DFT results

P on C's site next to a vacancy of C in 4H-SiC (space group P63mc) (4H polytype, charge +2, spin 1/2, on the quasi-cubic site of C and the quasi-cubic site of C, about C1 symmetry, nucleus: C with 4 Si at 1.87 to 1.89 Å, 4.96 Å from the atom with the most spin, mean of 2 alike) was studied in r²SCAN on HSE06 geometries (remark: in a test radical the isotropic part was over 25% off the all-electron value), where its isotropic ¹³C hyperfine coupling a equals 21.9 MHz and its axial ¹³C hyperfine coupling b (A∥ = a + 2b) equals 3.20 MHz.